Calculated properties

PW6B95-D3(BJ)//ωB97X-D3(BJ) gives the reactant complex of the gas-phase reaction Ti(N(CH3)2)4 + SiH(NH2)3 → TiH(N(CH3)2)3 + Si(NH2)3(N(CH3)2) (singlet; second reactant: a molecular model of a hydride on nitride; surface modeled: silicon nitride) (remark: not checked against measurements) an enthalpy minus the summed enthalpies of the isolated reactants, all at 298 K of -19.8 kJ mol⁻¹.
PBEsol ΔSCF on r2SCAN+rVV10 geometries predicts that an O atom (in C2H7HfO3Zn; bonded to H and Hf; accepting an H bond from O) of the adsorbed product of the step Hf-O-H* + ZnEt2 → Hf-O-ZnEt* + C2H6 (earlier: HfCl4 binds at O-H and loses Cl as HCl, then H2O replaces the grafted group's Cl with OH, releasing HCl (three times)) on (101) surface of α-cristobalite SiO2 with a single-silanol density of 4.9 nm⁻² (adsorption density 0.61 nm⁻²) (remark: not checked against measurements; the product may have lower forms) has an O 1s BE shift from O with 2 bonded H neighbors in H2O vapor of -2.15 eV.
ωB97M-V with measured sublimation enthalpies and rev-vdW-DF2's formation energy of the solid predicts that the reaction Ni(PF3)4(g) + 1/2 [Al(N(CH3)2)3]2(g) → NiAl(s) + 4 PF3(g) + 3 CH3NCH2(g) + 3/2 H2(g) (remark: this method missed its lab check) has an enthalpy of reaction at 298 K of 5.02 eV.
rev-vdW-DF2//r2SCAN+rVV10 gives 4H-SiC(0001), with one H on each top Si atom, after adsorbing 4.1 H per nm² (0.98 nm² cell) (remark: a rebuilt layer, which a real surface needn't reach; on the hexagonally stacked one of this polytype's two terraces; r2SCAN+rVV10 missed its lab check on level shifts) an E_vac(modified) − E_vac(unmodified), each relative to the potential deep in the slab of -0.47 eV.
PBE0-D3(BJ)/SMD//B3LYP-D4 predicts that the aqueous-phase scission of the Si-C linkage by HF in the Si(OSiH3)3-CH3 cluster representing a low-κ SiCOH dielectric (3 more waters included explicitly, 1 mol dm⁻³ etchant, proceeds directly with no adduct) (remark: this method missed its lab check) has a Gibbs energy of activation at 25 °C taken as the largest increase from the reactants or any preceding minimum of 176.0 kJ mol⁻¹ and a base-10 logarithm of the per-bond Eyring rate in s⁻¹ at 25 °C and an etchant concentration of 1 mol L⁻¹ of -18.0.
PBE0-D3(BJ)//ωB97X-D3(BJ) predicts that the gas-phase dissociative electron attachment e⁻ + SnMe3(OiPr) → SnMe2(OiPr)⁻ + CH3 (remark: not checked against measurements) has a thermochemical onset at 0 K of 0.94 eV.
transition-state theory on optB88-vdW//r2SCAN+rVV10 predicts that Mo(CO)6 adsorbed on a full inhibitor layer of N,N-dimethylaniline (bound by PhNMe2 → C8H10N* + ½ H2; 2.0 per nm²) on clean W(110) (1.48 nm² of surface per supercell) (remark: not checked against measurements; with estimated vibrations) has a log10 of the molecular desorption rate constant in s⁻¹ at 150 °C of 12.0.
r²SCAN predicts that an O atom (bonded to 2 Ga and 1 Zn; 2.57 Å from the defect) at interstitial H (charge -1; as H on metal; nearest metals Zn at 1.6 Å, Ga at 2.0 Å, Zn at 3.0 Å, Zn at 3.1 Å and In at 3.2 Å) in low-density a-InGaZnO4 (ρ = 5.53 g/cm³) (remark: such values missed their lab check; a learned potential made the glass; usually not the lowest form at this charge) has a ¹⁷O quadrupole coupling constant (C_Q) of 5.65 MHz and a quadrupole asymmetry parameter η of 0.56.
HSE06 ΔSCF on r2SCAN geometries predicts that a vacancy of O next to a vacancy of Zr in monoclinic ZrO2 (space group P21/c) (charge -2, on the O site with 3 Zr at 2.05 to 2.16 Å, atom: Zr with 7 O at 1.94 to 2.36 Å, 3.9 Å from the defect) (remark: such values missed their lab check, which had only other elements) has a Zr 3d core-electron binding energy shift (ΔCEBE) relative to the pristine lattice of -0.74 eV.
PBEsol on r2SCAN geometries gives Cu dissolved in cubic AlRu (space group Pm-3m) (element-rich limits at μ_i = μ_i(pure element) or where a vacancy formation energy reaches zero, other compounds neglected) (remark: the same calculation in r2SCAN missed its lab check; this route is in doubt) an equilibrium activation energy Q for diffusion via Ru vacancies in the Ru-rich limit, measured from its lowest-energy site of 4.07 eV, an activation energy for Al-vacancy-mediated diffusion at equilibrium under Ru-rich conditions, referenced to the most stable site of 6.42 eV, an activation energy for Ru-vacancy-mediated diffusion at equilibrium under Al-rich conditions, referenced to the most stable site of 2.82 eV and an equilibrium activation energy Q for diffusion via Al vacancies in the Al-rich limit, measured from its lowest-energy site of 10.17 eV.
RPBE-D3//r2SCAN+rVV10 predicts that NH2 adsorbed on Si(100)-(2×1), with one NH2 and one H on each dimer, and every NH2 on the same side of the row (intact molecule, surface coverage 0.85 nm^-2) (remark: not checked against measurements; at best metastable, as a reacted form is lower in r2SCAN+rVV10; a bond of the surface opens) has an adsorption energy E_ads (negative = exothermic) of -1.73 eV.
GGA-PBEsol predicts that a B_i center in diamond (C) (q = +1) (remark: from a small supercell, whose images affect the defect strongly) has a minimum boron–carbon separation r_min of 1.33 Å, a k_stretch(B–C) for the nearest C of 57.4 eV/Å², a B–C distance (2nd to 3rd nearest C atoms) of 1.46 Å and a k_stretch(B–C) for the 2nd–3rd closest C atoms to B of 30.3 eV/Å².
scalar-relativistic r2SCAN gives an isolated neutral As–Xe atom pair (unrestricted formalism, lowest electronic state obtained) a difference between the numbers of majority- and minority-spin electrons at 0.8 Å of 1, a difference between the numbers of majority- and minority-spin electrons at 0.9 Å of 1, a difference between the numbers of majority- and minority-spin electrons at 1 Å of 1, a difference between the numbers of majority- and minority-spin electrons at 1.1 Å of 1, a difference between the numbers of majority- and minority-spin electrons at 1.2 Å of 1 and a difference between the numbers of majority- and minority-spin electrons at 1.3 Å of 1.
PBE0-D3(BJ)//ωB97X-D3(BJ) predicts that the reactant complex of the gas-phase reaction HfCpCl3 + cyclo[NHSiH2NHSiH2] → Hf(cyclo[NSiH2NHSiH2])Cl3 + CpH (singlet; second reactant: a molecular model of a silazane ring of two Si; surface modeled: silicon nitride) (remark: not checked against measurements; a structure keeps a stray imaginary mode) has an enthalpy minus the summed enthalpies of the isolated reactants, all at 298 K of -51.6 kJ mol⁻¹.
rev-vdW-DF2//r2SCAN+rVV10 predicts that TiCl4 adsorbed on Ge(100)-(2×1), with one H on each dimer atom (coverage 0.78 per nm², intact) (remark: not checked against measurements) has an adsorption energy E_ads (negative = exothermic) of -0.36 eV.
r2SCAN+rVV10 with HSE06 band edges predicts that a C_Mo center in molybdenite (MoS2) (space group P63/mmc) (growth conditions chosen to minimise the dopant's formation energy, chemical potentials of 0 eV (C) and -2.97 eV (Mo) referenced to the elements) (remark: the defect may not keep this charge in a larger cell; not checked against measurements) has a formation energy in the +2 charge state with the Fermi level at the valence band maximum of 5.75 eV.
r²SCAN predicts that a Zn atom (bonded to 4 O; 3.57 Å from the defect) at an O vacancy (charge +2; the missing O was bonded to 1 In and 2 Ga; nearest metals Ga at 2.6 Å, In at 2.7 Å, Ga at 2.8 Å, Zn at 3.3 Å and Ga at 3.3 Å) in amorphous In-Ga-Zn oxide (In:Ga:Zn = 2:1:2) (remark: not checked against measurements; a learned potential made the glass; without the cell's charged background, about 0.2 eV higher per unit of positive charge; with the core hole its sign may differ) has a Zn 1s binding energy shift in the initial-state approximation, relative to the Zn mean in the pristine film of 0.22 eV and a Zn 1s binding energy shift in the initial-state approximation, relative to the same atom without the defect of 0.08 eV.
transition-state theory on r2SCAN+rVV10 predicts that the reaction O-H* + MoF6 → O-MoF5* + HF on amorphous Si2N2O functionalized with NH2 at 1.7/nm², OH at 3.4/nm² and NH at 3.4/nm² (10 Pa gas pressure, 1.18 nm² cell) (remark: this method missed its lab check on sticking probabilities; includes a surface proton's move; its edge-sharing tetrahedra may be unusually reactive; one patch of a glass that a learned potential made; the slab has a lower form) has a log₁₀ of the net reaction rate per surface site (s⁻¹) at 150 °C, side reactions ignored of 4.1, a log₁₀ of the net reaction rate per surface site (s⁻¹) at 250 °C, side reactions ignored of 3.6, a log₁₀ of the net reaction rate per surface site (s⁻¹) at 350 °C, side reactions ignored of 2.9 and a log₁₀ of the net reaction rate per surface site (s⁻¹) at 450 °C, side reactions ignored of 2.3.
ωB97M-V//r2SCAN+rVV10 predicts that acetic acid adsorbed on Si0.5Ge0.5(100)-(2×1), with one H on each dimer atom (coverage 0.82 per nm², reacted: C2H5O2 (with H from the surface, on Si)) (remark: not checked against measurements; one random arrangement of the alloy; other products may be lower) has an adsorption energy with surface reaction, referenced to the gas-phase molecule (exothermic negative) of -1.20 eV.
rev-vdW-DF2 gives an overlayer of Mo atoms on hexagonal MoSi2(10-11) (Si termination) (slab area 1.07 × 10⁻¹⁴ cm² per cell) a Φ(θ = 0.9 nm⁻²) of 4.65 eV and a mean atoms-in-molecules (Bader) net charge per adsorbate at 0.9 per square nanometre of 0.11 e.
r2SCAN+rVV10 predicts that the reaction Zr(NMe2)4 → C8H23N4Zr* + H* (by C-H scission, on the surface's metal atoms; Zr(NMe2)4 = tetrakis(dimethylamido)zirconium) at a full inhibitor layer of aniline (bound by aniline → C6H6N* + ½ H2; 4.5 per nm²) on TiN(100) (clean surface) (1.78 nm² of surface per supercell) (remark: an unconfirmed saddle) has a reacting C-H distance at the transition state of 1.86 Å, a reacting H-Ti distance at the transition state of 1.89 Å and a reacting C-Ti distance at the transition state of 3.62 Å.
RPBE//rev-vdW-DF2 gives the Rh(CH2CHCCH2)/Rh(111) adsorption system (remark: the same calculation in rev-vdW-DF2 missed its lab check) a reaction energy of formation from solid rhodium, gaseous CH4 and gaseous H2 of 5.77 eV.
PBEsol on HSE06 geometries gives interstitial H (charge +1; 4.5 Å into the 4H-SiC from the interface at the Si face (0001) of 4H-SiC; nearest its centre are H at 0.0 Å, C at 1.1 Å and Si at 1.8 Å) in a stack of 4H-SiC substrate with its polar faces covered by nitrided SiO2 (remark: atoms' shifts narrowly missed their lab check; one small model of the interface) a defect-induced C 1s BE shift in the initial-state approximation (one atom, 3.3 Å from the defect center) of 0.43 eV, a defect-induced C 1s BE shift in the initial-state approximation (one atom, 3.4 Å from the defect center) of 0.41 eV and a defect-induced Si 2p BE shift in the initial-state approximation (one atom, 3.4 Å from the defect center) of 0.39 eV.
r2SCAN on r2SCAN+rVV10 geometries predicts that the adsorbed product of the step RuCp2 → Ru(C5H5)* + C5H5* on Ir(111) slab with a p(2×2) array of O adatoms in threefold fcc positions (¼ monolayer) (adsorption density 0.98 nm⁻²) (remark: the product may have lower forms) has an electron work function (EWF) with adsorbate of 4.04 eV.